DFT results

CoNi<sub>2</sub>Cu in P4/mmm
functional: PBEsol
volume: 10.6 Å³/atom

CaAuO<sub>2</sub> in C2/m
functional: r2SCAN
static ε<sub>r</sub>: 16.1

TiRhCuSi<sub>2</sub> in I-4m2
functional: LDA
electronic density of states near the Fermi level (within about 0.2 eV): 0.451 states/eV per atom

Cs<sub>2</sub>TeS<sub>2</sub> in Cmc2<sub>1</sub>
functional: HLE16
remark: doubtful
average electron effective mass: 0.83 m_e

HOF in P2<sub>1</sub>2<sub>1</sub>2<sub>1</sub>
functional: rVV10
remark: doubtful: two programs disagree under rVV10
volume: 9.3 Å³/atom

WTiRu<sub>6</sub> in P-6m2
functional: HSEsol
electronic density of states near the Fermi level (within about 0.2 eV): 0.872 states/eV per atom

Cd<sub>2</sub>HgZn<sub>3</sub>Te<sub>6</sub> in P3m1
functional: r2SCAN
volume: 31.9 Å³/atom

WMo<sub>3</sub>C<sub>4</sub> in Pmm2
functional: MACE-MPA-0 (machine-learned potential)
isotropic shear modulus μ (Hill approximation): 172.9 GPa
isotropic Young's modulus in the Voigt–Reuss–Hill (VRH) scheme: 452.2 GPa
Poisson's ratio (Voigt–Reuss–Hill average): 0.308
v<sub>L</sub> (polycrystal): 7.704 km s⁻¹
S-wave velocity of the polycrystalline material: 4.061 km s⁻¹
θ<sub>D</sub> from the mean sound velocity: 621.5 K

Y<sub>2</sub>Sc<sub>2</sub>Se<sub>3</sub>S in Pm, -3% biaxial strain in the (001) plane, other dimensions held
functional: PBEsol
electronic density of states near the Fermi level (within about 0.2 eV): 0.249 states/eV per atom
strain energy per atom: 24.90 meV atom⁻¹
avg. in-plane stress (+ = tension): -6.832 GPa

WZnAl2 in I-4m2, at 15 GPa
functional: rMS-RPBEl
volume: 13.5 Å³/atom

SrGaAlS<sub>4</sub> in P4/nbm
functional: PBEsol
average electron effective mass: 0.37 m_e

HgInPSe in R3m
functional: PET-MAD-S 1.6 (machine-learned potential)
lowest zone-centre optic mode frequency (negative when imaginary): 29.92 1/cm

Zr<sub>2</sub>SSe<sub>3</sub> in P-3m1
functional: BEEF-vdW
lowest zone-centre optic mode frequency (negative when imaginary): 57.05 1/cm

AlBP2 in P-4m2, at 12 GPa
functional: PBEsol
lowest zone-centre optic mode frequency (negative when imaginary): 146.8 1/cm

Pt<sub>5</sub>Zn<sub>3</sub> in R-3m
functional: PBEsol
compression modulus: 225 GPa

Mo<sub>4</sub>C<sub>3</sub> in Cmmm
functional: vdW-DF-cx
electronic density of states near the Fermi level (within about 0.2 eV): 0.432 states/eV per atom

Sr<sub>2</sub>IrH<sub>5</sub> in I4mm
functional: PBEsol
hole effective mass m<sub>h</sub>* harmonically averaged over directions: 1.154 m_e
isotropic shear modulus μ (Hill approximation): 29.21 GPa
isotropic Young's modulus in the Voigt–Reuss–Hill (VRH) scheme: 72.34 GPa
c<sub>11</sub>: 78.05 GPa
c<sub>12</sub>: 33.58 GPa

MgCdSeS in Pmm2
functional: r2SCAN+D4
volume: 20.2 Å³/atom

LiNbPtCd in F-43m, on the lattice of LiNbPtZn
functional: r2SCAN
nearest-neighbor distance averaged over all atoms: 2.663 Å
mean distance between the cadmium site and the 8 closest atoms: 2.663 Å

Mn<sub>2</sub>Co<sub>4</sub>In<sub>3</sub>Ga<sub>3</sub> in I4/mmm
functional: SevenNet-l3i5 (machine-learned potential)
S-wave velocity of the polycrystalline material: 1.524 km s⁻¹
θ<sub>D</sub> from the mean sound velocity: 210.4 K

LaZr<sub>3</sub> in P4/mmm
functional: r2SCAN+SOC
computed E<sub>g</sub>: 0.00 eV

MgHf<sub>2</sub>C in R-3m
functional: r2SCAN
ρλ figure of merit for basal-plane transport: 14.24 10⁻¹⁶ Ω m²
out-of-plane (c-axis) ρλ product: 28.75 10⁻¹⁶ Ω m²
ΔE (vs. P63/mmc phase): -18.41 meV atom⁻¹

BeCd3Se4 in I-42m
functional: r2SCAN
volume: 25.3 Å³/atom

AgAu3In8 in Pm-3m
functional: r2SCAN
volume: 23.8 Å³/atom